First-principles data

r²SCAN+rVV10 predicts that a slab model of the monoclinic HfO2 (110) surface (P21/c, free-standing, 8 cation layers) (HF coverage of 3 per 38 Å² on each side) (remark: not checked against measurements) has a ⟨d(F–cation)⟩ for surface F bound to 1 cation of 1.98 Å, an average net Bader charge of F with 1 cation neighbor at the surface of -0.73 e, a ⟨dM–F⟩ for surface μ_2-F of 2.14 Å, a ⟨q_Bader⟩ of surface F_2c of -0.77 e, a ⟨dM–O⟩ for surface μ_3-O of 2.07 Å and a ⟨q_Bader⟩ of surface O_3c of -1.29 e.
r²SCAN+rVV10 gives a free-standing (100) film of 8 cation layers cut from polar orthorhombic (Pca21) Hf0.5Zr0.5O2 (polar axis c, Hf and Zr in alternate planes, with 2 × (O replaced by 2 F) on each face per 26 Å² cell) (remark: not checked against measurements) a mean bond length of F bound to 1 cation (at the polarization's positive face) of 1.90 Å, a mean Bader charge of F bound to 1 cation (at the polarization's positive face) of -0.67 e, an average bond length of 2-fold coordinated F at the positive polar surface of 2.09 Å, an average Bader charge of F_2c on the P+ surface of -0.73 e, an average bond length of 3-fold coordinated O at the positive polar surface of 2.12 Å and an average Bader charge of O_3c on the P+ surface of -1.33 e.
r²SCAN+rVV10 predicts that a slab model of the monoclinic ZrO2 (001) surface (P21/c, free-standing, 4 cation layers) (27 Å² surface cell, 2 × (one O swapped for 2 F) on each of the top and bottom faces) (remark: not checked against measurements) has a ⟨d(F–cation)⟩ for surface F bound to 1 cation of 1.89 Å, an average net Bader charge of F with 1 cation neighbor at the surface of -0.66 e, a ⟨dM–F⟩ for surface μ_2-F of 2.11 Å, a ⟨q_Bader⟩ of surface F_2c of -0.75 e, a ⟨dM–O⟩ for surface μ_3-O of 2.11 Å and a ⟨q_Bader⟩ of surface O_3c of -1.31 e.